compound	symmetry	system	functional	remark	result
zincblende Si0.5Ge0.5	F-43m	iron-on-silicon substitution, atomically ordered alloy, net magnetization 4 μB/cell (q = 0), 5 μB/cell (q = -1)	r²SCAN	the spin is unsure; depends on the cell's size; this method missed its lab check	(0/-) charge transition level above the VBM 0.18 eV; (0/-) charge transition level below the CBM 0.59 eV
alpha-Al2O3	R-3c	rhodium-on-aluminum substitution, spin-polarized, total moment 2 μB at charge state -2 and 1 μB at charge state -3	HISS	one charge is never the lowest (negative U); this method missed its lab check	(2-/3-) charge transition level above the VBM 8.91 eV; (2-/3-) charge transition level below the CBM 0.54 eV
an adatom of Si on free-standing monolayer 2H-WSe2	-	-	dielectric-dependent range-separated hybrid r2SCAN	a charge is only barely stable; such values missed their lab check	(0/-) charge transition level above the VBM 2.57 eV; (0/-) charge transition level below the CBM 0.01 eV; charge-state transition energy E(0/-1) on the absolute vacuum scale -3.20 eV
amorphous SiOₓ (x = 1.5) containing one interstitial Sn atom	-	averaged over cells with only the lowest-energy site of each counted	r²SCAN	not checked against measurements; the glass is a bond-switching model	(2+/+) charge transition level above the VBM 0.11 eV; (+/0) charge transition level above the VBM 1.30 eV
diamond cubic Si	Fd-3m	Mg on Si's site, in its lowest form at each charge	DD-r2SCAN	-	(0/-) charge transition level above the VBM 0.46 eV; pressure coefficient of the (0/-1) transition level relative to the valence band maximum -3 meV/GPa; pressure derivative of the (0/-1) level depth below the conduction-band minimum -14 meV/GPa
trigonal LiNbO3	-	ruthenium-on-niobium substitution	G₀W₀@r2SCAN + r2SCAN relaxation energies	less sure for a partly filled d or f shell; a charge may not be stable; the host's gap is unsure; not converged with the cell's size; not checked against measurements	(3+/2+) charge transition level above the VBM 1.10 eV
beta-SiC	-	gold-on-carbon substitution	r2SCAN with HSE06 band edges	spin-orbit coupling matters here, and is left out; less sure for a partly filled d or f shell; an unsure finite-size correction	(3+/2+) charge transition level above the VBM 1.34 eV; (3+/2+) charge transition level below the CBM 0.88 eV
ordered Ga0.125Al0.875N	Cm	interstitial iron atom, atomically ordered alloy	r2SCAN with HSE06 band edges	a lower state may be missing; less sure for a partly filled d or f shell; the host's gap may be too narrow	(2+/+) charge transition level above the VBM 2.33 eV; (2+/+) charge transition level below the CBM 2.90 eV; (+/0) charge transition level above the VBM 3.60 eV; (+/0) charge transition level below the CBM 1.63 eV; (0/-) charge transition level above the VBM 5.00 eV; (0/-) charge transition level below the CBM 0.23 eV
C interstitial inside the layer of free-standing monolayer 1T-SnS2	-	-	dielectric-dependent range-separated hybrid r2SCAN	such values missed their lab check	(2+/+) charge transition level above the VBM 1.87 eV; (2+/+) charge transition level below the CBM 1.71 eV; charge-state transition energy E(+2/+1) on the absolute vacuum scale -6.15 eV
zincblende InP	F-43m	tin-on-phosphorus substitution	r2SCAN+rVV10 with HSE06 band edges + a polaron self-interaction correction	may be too deep; a charge may not be stable; this method missed its lab check	(0/-) charge transition level above the VBM 0.67 eV; (0/-) charge transition level below the CBM 0.74 eV
ScAl7N8	Cm	Fe on Al's site, an ordered alloy, on the 2a site with 4 N neighbours at a mean 1.91 Å	HSE	less sure for a partly filled d or f shell; a charge may not be stable; the host's gap may be too narrow; this method missed its lab check	(2+/+) charge transition level above the VBM 0.03 eV; (2+/+) charge transition level below the CBM 5.35 eV; (-/2-) charge transition level above the VBM 5.30 eV; (-/2-) charge transition level below the CBM 0.08 eV
A-type La2O3	-	lanthanum vacancy, spin-polarized, total moment 1 μB at charge state -2 and 0 μB at charge state -3	DD-r2SCAN	one charge is never the lowest (negative U)	(2-/3-) charge transition level above the VBM 1.45 eV; (2-/3-) charge transition level below the CBM 4.58 eV